Simulation summary

Calculations on Ag1 F12 Ta2 (space group P1̄) with SevenNet-0 (machine-learned potential) (remark: doubtful: it includes the strain energy of another functional's geometry) yield a formation energy per atom of -2.8 eV atom⁻¹.
With SOGGA11, we obtain for a neutral vacancy on the Ni sublattice (v_Ni) (12-fold site) in In1 Ni5 V1 (space group P4/mmm) (28-atom cell, μi = μi(pure element)) (remark: doubtful: it includes the strain energy of another functional's geometry) a formation energy E_f of 1.1 eV.
Calculations on TaNbW4 (space group P-1) with PET-OMAD-S (machine-learned potential) yield a S-wave velocity of the polycrystalline material of 2.312 km/s and an elastic Debye temperature θD of 304.9 K.
With GW (G0W0@r2SCAN), we obtain for Al3 Ga1 In1 Sb5 (space group Cm) an absorption edge at α = 10 μm⁻¹ of 2.461 eV, a 589 nm reflectivity of 35.49 %, a real part of the complex refractive index at 589 nm of 3.935, a real part of the complex refractive index at 193 nm of 0.997 and an extinction coefficient κ (λ = 193 nm) of 2.559.
Calculations on Pd5 Sn7 (space group I4mm) with HSE06 yield an electronic DOS in a window of about ±0.4 eV centered on the Fermi energy of 0.301 states/eV per atom.
Measurements on ZnSiP2 (I-42d) find a band gap of 2.08 eV (300 K, pseudodirect, reflectance spectra). With evGW0@r2SCAN, we obtain for chalcopyrite zinc silicon phosphide a computed width of the largest electronic gap close to EF of 1.810 eV and a computed electronic gap between occupied and empty levels of 1.810 eV.
Calculations on a (1 1 0)-oriented surface of B2 Ni3 Pd1 (space group Fmm2) (3.7 Å thick film) with r2SCAN (remark: doubtful: the cells may differ in a second way, such as a distortion that only some of them made, so their differences needn't come from the stated change) yield a surface formation energy of 1.9 J m⁻².
Calculations on the (110) surface of fergusonite LuNbO4 (space group C2/c) (14.0 Å film) with MACE-MPA-0 (machine-learned potential) yield a surface formation energy of 1.1 J m⁻².
With r2SCAN, we obtain for a (112̄0)-oriented surface of Ag1 Au2 Co1 In1 (space group P3m1) (8.7 Å thick film) an electronic DOS in a window of about ±0.2 eV centered on the Fermi energy of 0.376 states/eV per atom, a spin polarization ratio near the Fermi energy of -7.69 % and a largest local magnetic moment (spin contribution) of 1.994 μ_B.
Calculations on a neutral vacancy on the Te sublattice (V_Te) (site 2 of 2) in Br1 Cl1 Co2 Te2 (space group Pmm2) (24-atom supercell) with r2SCAN+rVV10 (remark: doubtful) yield an electronic DOS in a window of about ±0.4 eV centered on the Fermi energy of 0.386 states/eV per atom.
With r2SCAN, we obtain for a neutral vacancy on the Te sublattice (V_Te) (next to 1 Mo and 2 Ti) in Mo1 Te8 Ti2 W1 (space group Pmm2) (24-atom cell, μi = μi(pure element)) (remark: doubtful: it includes the strain energy of another functional's geometry) a formation energy E_f of 1.4 eV.
With HSE06, we obtain for Cu2ZnGeTe4 (space group I-42m) a computed electronic gap between occupied and empty levels of 0.402 eV.
With r2SCAN, we obtain for the (11-20) surface of Sc3Sb2S (space group P-3m1) (3.9 Å film) a WF of 3.8 eV.
Calculations on a (0 1 0)-oriented surface of Ge1 O4 Si1 (space group Cmmm) (12.3 Å thick film) with HSE06 yield a computed Eg^dir of 4.487 eV.
With vdW-DF2, we obtain for Co substituting for Cr (4-fold site) in Ca2Cr2O5 (space group Cm) (1 in 8) (remark: not the ground state) a total magnetization of the cell of 22.96 μ_B and a largest local magnetic moment (spin contribution) of 2.702 μ_B.
Calculations on Cu substituting for Pd (site 2 of 3) in Zr3Pd4 (space group R-3) (1 in 16) with r2SCAN yield a ΔE_sub of 1.2 eV.
Calculations on Ag2 K10 O4 Pd1 Pt1 (space group I4/mmm) with SevenNet-0 (machine-learned potential) yield a V/N of 30 Å³ per atom.
With HSE06, we obtain for Fe substituting for Ga (site 3 of 3) in Ga3Al4N7 (space group Cm) (1 in 6) a ΔE_sub of 1.1 eV.
With r2SCAN, we obtain for a neutral vacancy on the W sublattice (V_W) in Fe1 Ta3 W2 (space group P4/mmm) (24-atom supercell) (remark: doubtful: the result may have an error that comes from the set-up or the analysis) a mean outward displacement of first-shell atoms from the defect site of -0.025 Å.
Calculations on Ti replacing Hf (Ti_Hf) (site 3 of 5) in C3 Hf5 N3 Zr1 (space group P3m1) (1 out of 15) with SevenNet-0 (machine-learned potential) yield a ΔE_sub of 0.4 eV.
Calculations on Ge substituting for As in KLi2As (space group R-3m) (1 in 16) with r2SCAN yield an a-axis lattice constant of 4.432 Å, a c of 16.81 Å, a mean dopant–neighbour distance over the 6 closest atoms of 2.613 Å and a change in average atomic volume of 0.701 %.
Calculations on P substituting for O (2-fold site) in In2Ti2O7 (space group C2/m) (1 in 21) with r2SCAN yield an a-axis lattice constant of 6.719 Å, a cell length b of 9.062 Å, a c of 5.253 Å, a mean dopant–neighbour distance over the 2 closest atoms of 2.419 Å and a change in average atomic volume of 3.029 %.
Calculations on S substituting for Br in ThBrCl (space group P21/m) (1 in 8) with HSE06+D3(BJ) yield an electronic DOS in a window of about ±0.4 eV centered on the Fermi energy of 0.322 states/eV per atom.
Calculations on a (0 1 0)-oriented surface of Be1 Te2 Zn1 (space group Cm) (4.1 Å thick film) with HISS yield a computed bandgap of 3.7 eV.
Calculations on Sc replacing Ta (Sc_Ta) in D022 TaPd₃ (x_Sc = 20%) with HSE06 yield an electronic DOS in a window of about ±0.4 eV centered on the Fermi energy of 0.281 states/eV per atom.
Calculations on C2 Hf1 Ti1 (space group P4/nmm) with OFR2 yield an electronic DOS in a window of about ±0.4 eV centered on the Fermi energy of 0.150 states/eV per atom.
Calculations on the (100) surface of V3W2Mo3 (space group Immm) (4.6 Å film) with r2SCAN yield a mean nearest-neighbour (NN) spacing of 2.499 Å, a z_max − z_min of the slab's atomic positions of 3.101 Å and a separation of the closest pair of atoms of 2.391 Å.
With PBEsol, we obtain for a (112̄0)-oriented surface of Cu1 Ni5 (space group P6̄m2) (4.9 Å thick film) an electronic DOS in a window of about ±0.2 eV centered on the Fermi energy of 1.764 states/eV per atom, a spin polarization ratio near the Fermi energy of -78.00 % and a largest local magnetic moment (spin contribution) of 0.763 μ_B.
Calculations on Pd2 Sn3 (space group P6₃/mmc) with PBEsol+DMFT yield a largest persistent d-electron local moment in the paramagnet of 0.018 μ_B, a max. instantaneous d moment of 0.708 μ_B and a mass enhancement factor of 1.008.
Calculations on Au1 O1 Rb1 (space group I4/mmm) with HSE06 yield a formation energy per atom of -0.8 eV atom⁻¹.
With r2SCAN, we obtain for Al4 Ga1 In5 P6 Sb4 (space group Cm) a V/N of 27 Å³ per atom.
With MS-PBEl, we obtain for the (101) surface of CrRh2 (space group I4/mmm) (12.9 Å film) an electronic DOS in a window of about ±0.2 eV centered on the Fermi energy of 0.987 states/eV per atom.